Calculated properties

formula & space group & functional & result \\
\hline
Sr2Cr2OSe2F2 & I4/mmm & HSE06 & calculated band-gap energy 1.74 eV \\
La2MgMnO6 & R-3 & r2SCAN+U & EFG V_zz (La) 7.43 ×10²¹ V/m²; η of the EFG at La 0.00; magnitude of the La quadrupole coupling constant 37.0 MHz; highest nuclear quadrupole resonance frequency of lanthanum 7.94 MHz; EFG V_zz (Mg) 0.28 ×10²¹ V/m²; η of the EFG at Mg 0.00 \\